DFT results

* Cu6LuS8 (space group Fm-3m, No. 225): GGA-PBEsol DOS near EF (about ±0.4 eV) 0.344 states/eV per atom, Voigt–Reuss–Hill shear modulus 14.62 GPa, VRH Young's modulus 41.14 GPa, single-crystal elastic constant C11 99.20 GPa, single-crystal elastic constant C12 61.48 GPa, single-crystal elastic constant C44 12.31 GPa
* AuPd12Sn3 (space group P4/mmm, No. 123), +1% uniaxial strain along [001]: r²SCAN DOS near EF (about ±0.4 eV) 0.695 states/eV per atom, energy difference ΔE with respect to the unstrained lattice 0.414 meV atom⁻¹, σ_uniaxial (tensile > 0) 0.826 GPa
* FeIr3 (space group Pm-3m, No. 221), +2.25% biaxial strain in the (111) plane, other dimensions held: GGA-PBEsol DOS near EF (about ±0.4 eV) 1.138 states/eV per atom, highest spin magnetic moment among all atomic sites 2.540 Bohr magnetons, energy difference ΔE with respect to the unstrained lattice 30.11 meV atom⁻¹, ⟨σ∥⟩ (tension positive) 15.16 GPa
* S8Ta5 (space group C2/m, No. 12), at 1.5 GPa: r²SCAN+D3(BJ) DOS near EF (about ±0.4 eV) 0.310 states/eV per atom
* TiW (space group I41/amd): r²SCAN DOS near EF (about ±0.4 eV) 1.338 states/eV per atom
* GeMnSe4 (space group C2/m, No. 12), no spin: rVV10 DOS near EF (about ±0.4 eV) 1.020 states/eV per atom, energy relative to the FM-initialized state 759.2 meV per Mn atom
* Ag6BiNi3Sn2 (space group P3m1, No. 156): r²SCAN DOS near EF (about ±0.4 eV) 0.414 states/eV per atom
* Cu3AsSe4 (space group Pmn21): GGA-PBEsol DOS near EF (about ±0.4 eV) 0.385 states/eV per atom
* BaFeLaMg2 (space group Imma, No. 74), Imma order: SCAN+rVV10 DOS near EF (about ±0.4 eV) 0.714 states/eV per atom
* Li3MgRu4Zn4 (space group Cm, No. 8): r²SCAN DOS near EF (about ±0.4 eV) 0.455 states/eV per atom
* Ru12AlSi3 (space group P4/mmm), on the lattice of Ni12AlSi3: HSE DOS near EF (about ±0.4 eV) 0.775 states/eV per atom
* Cu4O3 (space group I41/amd), -0.8% biaxial strain in the (110) plane: r²SCAN (remark: doubtful: the average over energy may be far from the value at the Fermi level itself, and can even change the other way) DOS near EF (about ±0.4 eV) 0.172 states/eV per atom, spin polarization around the Fermi energy -6.91 %
* Cu7MgS5Se3 (space group P3m1, No. 156), +1.5% biaxial strain in the (0001) plane: HSE DOS near EF (about ±0.4 eV) 0.617 states/eV per atom
* PuAl3 (space group Pm-3m), +1.5% biaxial strain in the (001) plane: GGA-PBEsol DOS near EF (about ±0.4 eV) 1.103 states/eV per atom, energy difference ΔE with respect to the unstrained lattice 4.729 meV atom⁻¹, ⟨σ∥⟩ (tension positive) 2.554 GPa
* In3Rh (space group Pnma, No. 62): r²SCAN-L DOS near EF (about ±0.4 eV) 0.420 states/eV per atom
* Cu2GaTe4Zn (space group Fmm2, No. 42): v2-sregTM DOS near EF (about ±0.4 eV) 0.438 states/eV per atom
* Ba5Ga5Sn (space group P-6m2, No. 187), +1.2% biaxial strain in the (0001) plane: SG4 DOS near EF (about ±0.4 eV) 0.433 states/eV per atom
* Nb2PtS10Sn2 (space group P-3m1, No. 164), at 4 GPa: rev-vdW-DF2 DOS near EF (about ±0.4 eV) 0.282 states/eV per atom
* Al2O7W2 (space group C2/m, No. 12): r²SCAN DOS near EF (about ±0.4 eV) 0.250 states/eV per atom
* Al5Zn (space group Pmma, No. 51): GGA-PBEsol DOS near EF (about ±0.4 eV) 0.395 states/eV per atom
* BaNi2Zn3 (space group Cmcm, No. 63): r²SCAN DOS near EF (about ±0.4 eV) 0.549 states/eV per atom
* BrNiO3Sr2 (space group P4/nmm, No. 129), on the lattice of Sr2NiO3Cl: GGA-PBEsol DOS near EF (about ±0.4 eV) 0.349 states/eV per atom, spin polarization around the Fermi energy 19.45 %, Voigt–Reuss–Hill shear modulus 49.23 GPa, VRH Young's modulus 125.4 GPa, single-crystal elastic constant C11 178.6 GPa, single-crystal elastic constant C12 86.12 GPa
* Zn2SbTi3O8 (space group R-3m), on the lattice of Zn2SbNi3O8: rev-vdW-DF2 DOS near EF (about ±0.4 eV) 0.426 states/eV per atom
* Hf4ZrS8Te2 (space group P3m1): rVV10 DOS near EF (about ±0.4 eV) 0.257 states/eV per atom, Voigt–Reuss–Hill shear modulus 22.26 GPa, VRH Young's modulus 55.48 GPa, single-crystal elastic constant C11 115.0 GPa, single-crystal elastic constant C12 24.48 GPa, single-crystal elastic constant C13 11.89 GPa
* Cu2O3Sr (space group Pmmn, No. 59), at 5 GPa: GGA-PBEsol DOS near EF (about ±0.4 eV) 0.299 states/eV per atom
* Pt6Cu8SnPb (space group P-1), -1.5% biaxial strain in the (001) plane, other dimensions held: r²SCAN DOS near EF (about ±0.4 eV) 0.314 states/eV per atom, energy difference ΔE with respect to the unstrained lattice 8.044 meV atom⁻¹, ⟨σ∥⟩ (tension positive) -6.251 GPa
* Ga2IrO6 (space group Pnnm, No. 58): GGA-PBEsol DOS near EF (about ±0.4 eV) 0.493 states/eV per atom
* Pd3Te8 (space group R-3, No. 148), +0.8% uniaxial strain along [0001]: GGA-PBEsol DOS near EF (about ±0.4 eV) 0.505 states/eV per atom, energy difference ΔE with respect to the unstrained lattice 0.483 meV atom⁻¹, σ_uniaxial (tensile > 0) 0.715 GPa
* Hf8Co4As3P (space group Cm): r²SCAN DOS near EF (about ±0.4 eV) 0.624 states/eV per atom
* Nb11W (space group Immm, No. 71), +1.5% uniaxial strain along [010], other dimensions held: GGA-PBEsol DOS near EF (about ±0.4 eV) 1.323 states/eV per atom, energy difference ΔE with respect to the unstrained lattice 2.953 meV atom⁻¹, σ_uniaxial (tensile > 0) 3.466 GPa
* Mn3Se2Sn2 (space group R-3m, No. 166), no spin: r²SCAN DOS near EF (about ±0.4 eV) 1.341 states/eV per atom
* Ge5Si4C3 (space group Pm), +1.8% shear strain between [001] and [010]: GGA-PBEsol DOS near EF (about ±0.4 eV) 0.113 states/eV per atom, energy difference ΔE with respect to the unstrained lattice 1.056 meV atom⁻¹, shear stress 1.157 GPa